Computed values

Compound  Space group  Case  Functional  Result
Au₂BaGaGe  I4̄m2, #119  -  rev-vdW-DF2  density of electronic states g(E) within roughly 0.2 eV on either side of the Fermi level 0.475 states/eV per atom; Hill shear modulus 23.99 GPa; modulus of elasticity (Hill average) 64.07 GPa; elastic constant C11 104.7 GPa; elastic constant C12 36.89 GPa; elastic constant C13 54.82 GPa
BaInPtZn  R3m, #160  +1.5% uniaxial strain along [0001], other dimensions held  r2SCAN+SOC  density of electronic states g(E) within roughly 0.2 eV on either side of the Fermi level 0.418 states/eV per atom; avg. Fermi velocity v_F 5.188 10⁵ m/s; total energy per atom referenced to zero strain 1.252 meV per atom; stress along the uniaxial loading direction (positive for tension) 1.034 GPa